compound, space group, functional, resistivity–mean free path product along the worst axis [×10⁻¹⁶ Ω m²]
BFe₂Ga₂Y, P4/mmm, r2SCAN meta-GGA, 39.2